trigonal potassium fluorogermanate was studied in PBEsol, where its heat of formation equals -2.78 eV per atom. Experiment gives it a formation enthalpy of -2603 kJ/mol, or -2.998 eV/atom (298 K).
Within PET-MAD-S 1.6 (machine-learned potential), Ge_Si (site 2 of 5) in SnSi₄ [Cm, No. 8] (substituted fraction x = 1/24) is found to have an energy of substitution of -0.02 eV.
Within r2SCAN, Al_Nb (7-fold site) in Nb₅Te₄ [I4/m, No. 87] (x_Al = 10%) is found to have a c-axis lattice parameter of 3.909 angstrom, an average distance from the impurity site to the 7 nearest atoms of 2.811 angstrom and a change in cell volume per atom of 4.753 %.
Within HSE06, In substituting for Zr in rock-salt ZrN [Fm-3m] (1 in 16) is found to have a mean density of states in a window of roughly ±0.4 eV centred on EF of 0.251 states/eV per atom.
Within HSE03, Cu2CdGeS3Se [Cm] is found to have a computed band gap of 1.27 eV.
Within PBEsol, Cd₂Hg₃Te₅ [Imm2, No. 44] is found to have a compression modulus of 42 GPa.
Within HSE06, the InGeO₃(101̄0) surface [P3̄1m, No. 162] (9.2 Å thin film) is found to have a mean nearest-neighbour distance of 1.845 angstrom, a distance between the top and bottom atomic planes of the slab of 7.592 angstrom and a min. internuclear distance of 1.774 angstrom.
Sb_Ge (4-fold site) in Ba₂AuIn₄Ge₃ [C222, No. 21] (substituted fraction x = 1/9) was studied in PET-OMAD-S (machine-learned potential), where its energy of substitution equals -0.03 eV.
Within PBEsol, Ti2Fe3Sb2 [R3m] is found to have a frequency of the lowest Γ-point optical mode (negative values denote imaginary frequencies) of 134.7 cm-1.
A thin film exposing the (112̄0) face of BaRhTeO₆ (≈8-Å-thick layer, indices in the ordered crystal's lattice basis) was studied in HSE06, where its workfunction equals 5.52 eV.
Ru_Mo (site 2 of 2) in beta′-molybdenum(VI) oxide [P2₁/c, No. 14] (substituted fraction x = 1/8) was studied in PBEsol (remark: doubtful), where its energy of substitution equals 5.48 eV.
Within HISS, S_O in a sheet of GeO (germanium(II) oxide) (substituted fraction x = 1/16) (remark: doubtful) is found to have an electron affinity (EA) of 2.56 eV.
The (110) surface of AgCl [P42/mnm] (7.5 Å film) was studied in PBEsol (remark: doubtful: the cells may differ in a second way, such as a distortion that only some of them made, so their differences needn't come from the stated change), where its specific surface energy equals 0.07 J/m2.
Ti₂Pd₂GaBi [I4̄2d, No. 122] was studied in PET-OMat-S (machine-learned potential), where its heat of formation equals -0.44 eV per atom.
The (100) face of Ni₂Si (dinickel silicide) [P4/nmm, No. 129] (8.5 Å thin film) was studied in LDA (remark: doubtful: it includes the strain energy of another functional's geometry), where its specific surface energy equals 2.24 J/m2.
A neutral Ga interstitial in Pt2GaSi [P21/m] (32-atom cell, from the pure elements) was studied in HSE06 (remark: doubtful: it includes the strain energy of another functional's geometry), where its E_form equals 2.51 eV.